Calculated properties

formula & space group & system & functional & remark & isotropic hyperfine parameter a(⁶⁹Ga) [MHz] & b(⁶⁹Ga) (axial hf term, A∥ = a + 2b) [MHz] \\
\hline
wurtzite gallium nitride & P6₃mc & B_Ga–Li_Ga pair, charge -1, spin 1/2, about C1 symmetry, nucleus: Ga with 4 N at 1.94 to 2.00 Å, 3.27 Å from the atom with the most spin & HSE06 & the isotropic part lacks core polarization & -9.82 & 0.62 \\
beta-gallium oxide & C2/m & Ca_Ga–N_O pair, charge +3, spin 1/2, on the O site with 3 Ga at a mean 1.91 Å and the Ga site with 6 O at a mean 2.00 Å, about C1 symmetry, nucleus: Ga with 4 O at 1.78 to 2.02 Å, 2.76 Å from the atom with the most spin & r²SCAN on HSE06 geometries & the isotropic part lacks core polarization; in a test radical the isotropic part was over 25% off the all-electron value & 62.9 & 6.22 \\